According to r²SCAN, the V-Cr-Rh compound V₂CrRh (P4/mmm) has a distance between the nearest vanadium and chromium atoms of 2.53 Å and a distance between the nearest vanadium and rhodium atoms of 2.62 Å.
According to r²SCAN, Y3Fe7Al2 (R-3m) has a logarithmic derivative of the magnetic moment with respect to volume of 0.96 and a bulk modulus (K) of 93.9 GPa.
At the HSE06 level, ordered Na₀.₆₂₅Li₀.₃₇₅Cl (R-3m) shows a computed band gap of 6.85 eV.
At the r2SCAN+U level, Fe6O7F5 (C2) shows a ⟨q_Bader⟩(Fe) of 1.99 e, a ⟨q_Bader⟩(O) of -1.15 e and a ⟨q_Bader⟩(F) of -0.78 e.
According to r²SCAN, Sr3Te4O11 (P-1) has an average volume of strontium atoms by Bader partitioning of 16.9 Å^3, an average volume of tellurium atoms by Bader partitioning of 19.9 Å^3 and an average volume of oxygen atoms by Bader partitioning of 15.6 Å^3.
According to r2SCAN+rVV10, PF₅ (phosphorus pentafluoride) (I4/m) has a ΔE_hull of 131 meV per atom, a cohesive energy of 4.03 eV atom⁻¹ and a mass density of 3.11 g/cm³.
According to r²SCAN, the Ba-Au-Zn compound Ba₃Au₂Zn₄ (C2/m) has an elastic constant C11 of 48.2 GPa, an elastic constant C12 of 33.6 GPa, an elastic constant C13 of 31.1 GPa, an elastic constant C22 of 64.7 GPa, an elastic constant C23 of 34.5 GPa and an elastic constant C33 of 52.9 GPa.
According to r2SCAN + spin-orbit coupling, NaGeP (R3m) has a SOC-induced valence-band spin splitting of 3 meV and a conduction-electron spin splitting of 17 meV.
According to r²SCAN, the La-In-Bi compound La₆InBi (P4/mmm) has an In 5p orbital occupancy per atom of 2.2, a centre of gravity of the occupied In 5p states with respect to the Fermi energy of -1.19 eV, a Bi 6s orbital occupancy per atom of 1.6, a centre of gravity of the occupied Bi 6s states with respect to the Fermi energy of -11.04 eV, a Bi 6p orbital occupancy per atom of 3.5 and a centre of gravity of the occupied Bi 6p states with respect to the Fermi energy of -2.77 eV.
According to r2SCAN+rVV10 shifted to the HSE06 gap, the cesium lanthanum yttrium telluride Cs₃La₂YTe₆ (C2/m) has a RI (λ = 589 nm, ⊥ ab plane) of 2.56, a n (E ∥ b, λ = 589 nm) of 2.75 and an index of refraction along a at a wavelength of 589 nm of 2.76.
At the r²SCAN level, SrPdGaGe2 (I-4m2) shows an average volume of strontium atoms by Bader partitioning of 18.5 Å^3, an average volume of palladium atoms by Bader partitioning of 21.5 Å^3, an average volume of gallium atoms by Bader partitioning of 17.3 Å^3 and an average volume of germanium atoms by Bader partitioning of 21.7 Å^3.
At the r²SCAN level, the Ti-Ir-Cu compound Ti₂IrCu (Cmcm) shows an absolute value of the nuclear quadrupole coupling constant of copper of 7.61 MHz and a highest NQR transition frequency for Cu of 3.84 MHz.